Calculated properties

compound  space group  case  theory  surface energy [J/m2]
LaAlN2  P3121  (11-22) surface  r2SCAN+rVV10  2.0